formula	symmetry	case	theory	remark	result
α-quartz silica	-	interstitial F, lowest-energy configuration for each charge state	DFT-r2SCAN	not checked against measurements	lowest of the three principal elastic dipole components, charge -1, Fermi level pinned to the VBM (positive = lattice dilation) -0.6 eV; middle eigenvalue of the elastic dipole tensor, charge state -1, E$_{F}$ at the valence band maximum (positive for lattice expansion) 6.9 eV; maximum principal elastic dipole, charge -1, E$_{F}$ − E$_{VBM}$ = 0 (positive for expansion) 9.6 eV
InGaZnO4	P2/m	Se on O's site, with its cations ordered, in its lowest form at each charge	DFT-r2SCAN	not checked against measurements	lowest of the three principal elastic dipole components, charge +2, Fermi level pinned to the VBM (positive = lattice dilation) 14.8 eV; middle eigenvalue of the elastic dipole tensor, charge state +2, E$_{F}$ at the valence band maximum (positive for lattice expansion) 18.9 eV; maximum principal elastic dipole, charge +2, E$_{F}$ − E$_{VBM}$ = 0 (positive for expansion) 33.8 eV
gallium nitride	-	interstitial Cu, lowest-energy configuration for each charge state	DFT-HSE06	not checked against measurements	lowest of the three principal elastic dipole components, charge +1, Fermi level pinned to the VBM (positive = lattice dilation) 11.2 eV; middle eigenvalue of the elastic dipole tensor, charge state +1, E$_{F}$ at the valence band maximum (positive for lattice expansion) 14.6 eV; maximum principal elastic dipole, charge +1, E$_{F}$ − E$_{VBM}$ = 0 (positive for expansion) 14.6 eV
monoclinic gallium oxide	-	Zn on the Ga site, lowest-energy configuration for each charge state	DFT-r2SCAN	not checked against measurements	lowest of the three principal elastic dipole components, charge -1, Fermi level pinned to the VBM (positive = lattice dilation) 4.0 eV; middle eigenvalue of the elastic dipole tensor, charge state -1, E$_{F}$ at the valence band maximum (positive for lattice expansion) 4.4 eV; maximum principal elastic dipole, charge -1, E$_{F}$ − E$_{VBM}$ = 0 (positive for expansion) 5.1 eV
diamond cubic Si	Fd-3m	interstitial C next to interstitial O, in its lowest form at each charge	DD-r2SCAN	-	lowest of the three principal elastic dipole components, charge +1, Fermi level pinned to the VBM (positive = lattice dilation) -0.4 eV; middle eigenvalue of the elastic dipole tensor, charge state +1, E$_{F}$ at the valence band maximum (positive for lattice expansion) 7.8 eV; maximum principal elastic dipole, charge +1, E$_{F}$ − E$_{VBM}$ = 0 (positive for expansion) 23.1 eV
zinc oxide	-	In on the Zn site, lowest-energy configuration for each charge state	DFT-r2SCAN	not checked against measurements	lowest of the three principal elastic dipole components, charge +1, Fermi level pinned to the VBM (positive = lattice dilation) 7.3 eV; middle eigenvalue of the elastic dipole tensor, charge state +1, E$_{F}$ at the valence band maximum (positive for lattice expansion) 9.2 eV; maximum principal elastic dipole, charge +1, E$_{F}$ − E$_{VBM}$ = 0 (positive for expansion) 9.2 eV
4H-SiC	P63mc	vacancy of Si next to interstitial O, in its lowest form at each charge	DFT-r2SCAN	not checked against measurements	lowest of the three principal elastic dipole components, charge -1, Fermi level pinned to the VBM (positive = lattice dilation) -13.8 eV; middle eigenvalue of the elastic dipole tensor, charge state -1, E$_{F}$ at the valence band maximum (positive for lattice expansion) 6.4 eV; maximum principal elastic dipole, charge -1, E$_{F}$ − E$_{VBM}$ = 0 (positive for expansion) 13.6 eV
aluminum nitride	-	pair made of an Al vacancy defect and Fe on the Al site, in the most stable geometry along its diffusion pathway	DFT-PBEsol	a rival form or path lies close; the supercell may bias an open shell's anisotropy; not checked against measurements	lowest of the three principal elastic dipole components, charge -3, Fermi level pinned to the VBM (positive = lattice dilation) -12.0 eV; middle eigenvalue of the elastic dipole tensor, charge state -3, E$_{F}$ at the valence band maximum (positive for lattice expansion) 23.4 eV; maximum principal elastic dipole, charge -3, E$_{F}$ − E$_{VBM}$ = 0 (positive for expansion) 23.7 eV
baddeleyite-type hafnium oxide	-	pair made of Sn on the Hf site and F on the O site, lowest-energy configuration for each charge state	DD-r2SCAN	not checked against measurements	lowest of the three principal elastic dipole components, charge -1, Fermi level pinned to the VBM (positive = lattice dilation) 13.7 eV; middle eigenvalue of the elastic dipole tensor, charge state -1, E$_{F}$ at the valence band maximum (positive for lattice expansion) 18.5 eV; maximum principal elastic dipole, charge -1, E$_{F}$ − E$_{VBM}$ = 0 (positive for expansion) 23.7 eV
beta-Si3N4	P63/m	Rh on Si's site, in its lowest form at each charge	DFT-r2SCAN	not checked against measurements	lowest of the three principal elastic dipole components, charge +1, Fermi level pinned to the VBM (positive = lattice dilation) 4.7 eV; middle eigenvalue of the elastic dipole tensor, charge state +1, E$_{F}$ at the valence band maximum (positive for lattice expansion) 11.7 eV; maximum principal elastic dipole, charge +1, E$_{F}$ − E$_{VBM}$ = 0 (positive for expansion) 11.8 eV
monoclinic zirconia	P2$_{1}$/c	pair made of an O vacancy defect and S on the O site, in the most stable geometry along its diffusion pathway	DFT-r2SCAN	a rival form or path lies close; not checked against measurements	lowest of the three principal elastic dipole components, charge +2, Fermi level pinned to the VBM (positive = lattice dilation) 6.9 eV; middle eigenvalue of the elastic dipole tensor, charge state +2, E$_{F}$ at the valence band maximum (positive for lattice expansion) 11.1 eV; maximum principal elastic dipole, charge +2, E$_{F}$ − E$_{VBM}$ = 0 (positive for expansion) 15.7 eV
α-alumina	-	Sn on the Al site, lowest-energy configuration for each charge state	DD-r2SCAN	not checked against measurements	lowest of the three principal elastic dipole components, charge +1, Fermi level pinned to the VBM (positive = lattice dilation) 12.9 eV; middle eigenvalue of the elastic dipole tensor, charge state +1, E$_{F}$ at the valence band maximum (positive for lattice expansion) 12.9 eV; maximum principal elastic dipole, charge +1, E$_{F}$ − E$_{VBM}$ = 0 (positive for expansion) 19.0 eV
zinc-blende Si$_{0.5}$Ge$_{0.5}$	F-43m	Ir on the Si site, chemically ordered alloy, most stable configuration at every charge state	DFT-r2SCAN	the same atoms are lower as another defect; the spin is unsure; not checked against measurements	lowest of the three principal elastic dipole components, charge -1, Fermi level pinned to the VBM (positive = lattice dilation) -5.8 eV; middle eigenvalue of the elastic dipole tensor, charge state -1, E$_{F}$ at the valence band maximum (positive for lattice expansion) -4.8 eV; maximum principal elastic dipole, charge -1, E$_{F}$ − E$_{VBM}$ = 0 (positive for expansion) 9.8 eV